Computed values

compound  space group  case  theory  remark  result
monoclinic CaGaH₅  P2₁  (001) in-plane biaxial strain of +2%  DFT (LDA)  -  energy relative to the unstrained structure 1.929 meV/atom; average in-plane stress (tensile positive) 1.874 GPa
monoclinic Cu₂ZnGeTe₃S  Cm  +1.2% [010] uniaxial strain  r2SCAN+rVV10  -  energy relative to the unstrained structure 0.865 meV/atom; stress along the uniaxial loading direction (positive for tension) 0.939 GPa
trigonal Mg₂STe  P3m1  (0001) in-plane biaxial strain of +2.25%  PET-OMAD-S (machine-learned potential)  -  energy relative to the unstrained structure 5.415 meV/atom; average in-plane stress (tensile positive) 1.377 GPa
B3PAsSb  P3m1  -2.25% biaxial strain in the (0001) plane  DFT-PBEsol  -  energy relative to the unstrained structure 16.25 meV/atom; average in-plane stress (tensile positive) -8.393 GPa
orthorhombic GaAlAsSb  Pmm2  (001) in-plane biaxial strain of -0.5%  DFT-PBEsol  -  energy relative to the unstrained structure 0.420 meV/atom; average in-plane stress (tensile positive) -0.478 GPa
monoclinic tungstia  P2₁/c  +2.4% shear deformation between [001] and [010]  PET-OMat-S (machine-learned potential)  doubtful  energy relative to the unstrained structure 2.082 meV/atom; shearing stress 1.655 GPa
rhombohedral Cs₃PS₃  R3m  ε = +1.5% along [11̄00], all other strain components zero  BLYP  doubtful: it relaxed to a cell whose proportions differ from the given one's by over 8%  energy relative to the unstrained structure 0.355 meV/atom; stress along the uniaxial loading direction (positive for tension) 0.182 GPa
orthorhombic Hg₂ZnSeTe₂  Imm2  ε = -3.6% along [100], all other strain components zero  CAM-B3LYP  -  energy relative to the unstrained structure 10.80 meV/atom; stress along the uniaxial loading direction (positive for tension) -3.156 GPa
hexagonal YCu₂Al₃  P6/mmm  +3% shear deformation between [0001] and [112̄0]  MACE-MPA-0 (machine-learned potential)  -  energy relative to the unstrained structure 3.542 meV/atom; shearing stress 2.249 GPa
rock-salt CaO  Fm-3m  +3% shear strain between [110] and [001]  PET-OMAD-S (machine-learned potential)  -  energy relative to the unstrained structure 2.809 meV/atom; shearing stress 2.233 GPa
InSbSSe2  P3m1  +4.5% shear strain between [11-20] and [1-100]  DFT (LDA)  -  energy relative to the unstrained structure 4.262 meV/atom; shearing stress 1.212 GPa
CaCu2SiS4  I-42m  +0.8% uniaxial strain along [100]  SevenNet-l3i5 (machine-learned potential)  -  energy relative to the unstrained structure 0.142 meV/atom; stress along the uniaxial loading direction (positive for tension) 0.299 GPa
monoclinic Co₂Fe₃  C2/m  (001) in-plane biaxial strain of -1.2%  PET-OMat-S (machine-learned potential)  -  energy relative to the unstrained structure 3.790 meV/atom; average in-plane stress (tensile positive) -4.506 GPa
tetragonal Zr₂SiGeO₈  I4̄m2  (110) in-plane biaxial strain of +2%  DFT (LDA)  -  energy relative to the unstrained structure 8.294 meV/atom; average in-plane stress (tensile positive) 5.974 GPa
Cs5H3F2  C2/m  +2.4% biaxial strain in the (001) plane, other dimensions held  r2SCAN+D4  -  energy relative to the unstrained structure 3.667 meV/atom; average in-plane stress (tensile positive) 0.786 GPa
cubic lithium hexahydridoplatinate(IV)  Fm3̄m  (001) in-plane biaxial strain of +2.4%  CHGNet 0.3.0 (machine-learned potential)  -  energy relative to the unstrained structure 0.483 meV/atom; average in-plane stress (tensile positive) 0.434 GPa
tetragonal zirconium monotelluride  P4/nmm  (001) in-plane biaxial strain of +1.2%  HSE06+D3(BJ)  -  energy relative to the unstrained structure 4.970 meV/atom; average in-plane stress (tensile positive) 2.867 GPa
orthorhombic silver orthothiophosphate  Pmn2₁  (100) in-plane biaxial strain of -0.5%  r2SCAN+D4  -  energy relative to the unstrained structure 0.262 meV/atom; average in-plane stress (tensile positive) -0.405 GPa
rhombohedral Al₅P₂As₂Bi  R3m  (0001) in-plane biaxial strain of -1%  hybrid DFT (HSE06)  -  energy relative to the unstrained structure 2.480 meV/atom; average in-plane stress (tensile positive) -1.642 GPa
trigonal InGaAlP₃  P3m1  (0001) in-plane biaxial strain of +1%  DFT-PBEsol  -  energy relative to the unstrained structure 2.152 meV/atom; average in-plane stress (tensile positive) 1.611 GPa
rhombohedral Mg₂Cd₃Se₃Te₂  R3m  -1.2% [0001] uniaxial strain  DFT (r2SCAN)  -  energy relative to the unstrained structure 0.767 meV/atom; stress along the uniaxial loading direction (positive for tension) -0.670 GPa
rhombohedral strontium orthovanadate  R3̄m  (101̄0) in-plane biaxial strain of +3%  r2SCAN+SOC  -  energy relative to the unstrained structure 12.40 meV/atom; average in-plane stress (tensile positive) 4.336 GPa
tetragonal LaNb₂Ru₃  P4/mmm  (100) in-plane biaxial strain of +1.6%  SevenNet-0 (machine-learned potential)  -  energy relative to the unstrained structure 3.871 meV/atom; average in-plane stress (tensile positive) 2.197 GPa
InGaAlAs3  P3m1  +3% uniaxial strain along [0001]  PBEsol+D3(BJ)  -  energy relative to the unstrained structure 7.750 meV/atom; stress along the uniaxial loading direction (positive for tension) 3.525 GPa
rhombohedral SrPbSn₂O₆  R3  +0.8% [0001] uniaxial strain  DFT (r2SCAN)  -  energy relative to the unstrained structure 0.196 meV/atom; stress along the uniaxial loading direction (positive for tension) 0.513 GPa
Ir5Ni  P4/mmm  +1% biaxial strain in the (110) plane  SevenNet-0 (machine-learned potential)  -  energy relative to the unstrained structure 1.748 meV/atom; average in-plane stress (tensile positive) 1.971 GPa
monoclinic Mg₄TaNbN₆  Cm  under biaxial strain of +2.4% in the (100) plane, other dimensions fixed  PET-OMAD-S (machine-learned potential)  -  energy relative to the unstrained structure 12.03 meV/atom; average in-plane stress (tensile positive) 5.859 GPa
tetragonal BAl₄As₄Sb  I4̄m2  +4.5% shear deformation between [100] and [001]  vdW-DF2  -  energy relative to the unstrained structure 6.665 meV/atom; shearing stress 1.972 GPa
tetragonal MgHg₄STe₄  I4̄m2  (001) in-plane biaxial strain of +0.75%  N12  -  energy relative to the unstrained structure 0.399 meV/atom; average in-plane stress (tensile positive) 0.292 GPa
BeZn3Te4  I-42m  -1% biaxial strain in the (001) plane  DFT (r2SCAN)  -  energy relative to the unstrained structure 1.326 meV/atom; average in-plane stress (tensile positive) -0.800 GPa
tetragonal magnesium boronitride  P4/mmm  +2.4% [001] uniaxial strain  DFT (LDA)  -  energy relative to the unstrained structure 4.692 meV/atom; stress along the uniaxial loading direction (positive for tension) 6.082 GPa
Cd2I3Cl3  C2  +2% biaxial strain in the (001) plane  DFT-PBEsol  -  energy relative to the unstrained structure 0.660 meV/atom; average in-plane stress (tensile positive) 0.126 GPa